DFT results

[PBEsol] Hf3TiFe8 (R3m), -0.75% biaxial strain in the (10-10) plane (remark: doubtful): net spin moment = 0.97 μB per atom
[r2SCAN] barium aluminum oxide Ba2Al2O5 (P4/mmm), on the lattice of Ba2Sc2O5: theoretical smallest valence-to-conduction band gap at the same k-point = 1.845 eV
[r2SCAN] scandium nitride ScN (P42/mnm), on the lattice of GaN: hole effective mass (harmonic mean over directions) = 1.475 m₀
[r2SCAN+rVV10] Ti-W-Mo-Co compound Ti2WMoCo8 (P3m1) (remark: doubtful): E_form = -0.09 eV atom⁻¹
[HLE16] cadmium chromium fluoride CdCrF6 (R-3): largest local spin magnetic moment μ_spin = 2.388 Bohr magnetons
[r2SCAN] CuTa2O6 (Cmmm): largest local spin magnetic moment μ_spin = 0.688 Bohr magnetons, ΔE vs. P42/mnm order = 33.62 meV/atom
[N12] Hf-Ag compound Hf5Ag3 (P4/mmm): average volume per atom = 19.8 A^3/atom
[HSE06] lithium samarium sulfide LiSmS2 (P4/mmm): net spin moment = 1.25 μB per atom
[r2SCAN] In4PSb3 (R3m): a = 4.523 Å, unit-cell edge length c = 44.38 Å, crystallographic density Dx = 5.421 g cm⁻³, average nearest-neighbor distance ⟨dNN⟩ = 2.729 Å
[r2SCAN] zirconium titanium nitride Zr3Ti3N (P1), at 3 GPa: density of states within about 0.2 eV of the Fermi energy = 0.871 states/eV per atom
[WC] DyNiSb (F-43m): net spin moment = 1.64 μB per atom
[PBE0] calcium oxide CaO, +2.4% uniaxial strain along [110], other dimensions held: theoretical bandgap energy = 5.98 eV; vs expt.: unstrained CaO (Fm-3m): band gap = 6.9 eV (direct, optical)
[HSE12s] niobium selenide Nb5Se4 (I4/m): average volume per atom = 18.5 A^3/atom
[HSE06] Ag2SrCaMg2Si2N6 (C2): mean Ag-site bond distance (CN = 3) = 2.347 Å
[HSE06] Ta-Nb-Fe compound Ta3Nb2Fe (Cmmm), no spin (remark: doubtful: it includes the strain energy of another functional's geometry): E − EFM (reference started ferromagnetic) = 555.6 meV per Fe atom
[PBEsol] ordered Sn0.5Si0.5O2 (Cmmm): E_form = -2.17 eV atom⁻¹
[r2SCAN] ordered Mg0.5Zn1.5La (P4/mmm): density of states within about 0.2 eV of the Fermi energy = 0.770 states/eV per atom
[r2SCAN+rVV10] HfMoS2Te2 (P-6m2): E_form = -0.70 eV atom⁻¹
[r2SCAN] ordered Fe5Sn0.5Si0.5 (C2/m): net spin moment = 2.13 μB per atom
[r2SCAN] silver strontium tin selenide Ag2SrSnSe4 (I-42m): E_form = -0.80 eV atom⁻¹
[PET-MAD-S 1.6 (machine-learned potential)] Mg-Cd-Au-Zn compound Mg2CdAuZn4 (Pm): average volume per atom = 17.9 A^3/atom
[r2SCAN] ZnAl5 (Cmmm): average volume per atom = 15.7 A^3/atom
[PBEsol] Cd3SbI3 (Pm-3m): min. optical phonon freq. at Γ (imag. as negative) = 19.97 1/cm
[rev-vdW-DF2] WHfS2Te2 (P-3m1): density of states within about 0.4 eV of the Fermi energy = 0.464 states/eV per atom
[r2SCAN] BaTiAs2O8 (P-3), +3% biaxial strain in the (0001) plane: average volume per atom = 14.9 A^3/atom
[r2SCAN+D3(BJ)] TaWV2S8 (P3m1): E_form = -1.11 eV atom⁻¹
[PBEsol] Mn3CP (Cmcm): net spin moment = 1.10 μB per atom
[r2SCAN] Cd5Hg2Se2Te5 (R3m): average volume per atom = 33.5 A^3/atom
[LDA] Ta-Mn-Al compound Ta2Mn3Al (P4/mmm), -2.4% biaxial strain in the (110) plane: density of states within about 0.2 eV of the Fermi energy = 0.948 states/eV per atom, spin polarisation of the electronic states near the Fermi level = -61.33 %, largest local spin magnetic moment μ_spin = 0.771 Bohr magnetons
[WC] Rh-Ga compound RhGa2 (P4/mmm), on the lattice of CoGa2: density of states within about 0.2 eV of the Fermi energy = 0.396 states/eV per atom, average electron speed at the Fermi level = 7.973 10⁵ m/s
[HSE06] Mg4RhAu (Cmmm) (remark: doubtful: it includes the strain energy of another functional's geometry): E_form = -0.45 eV atom⁻¹
[LDA] Al3N2As (I-4m2), -1.5% biaxial strain in the (001) plane: theoretical bandgap energy = 0.00 eV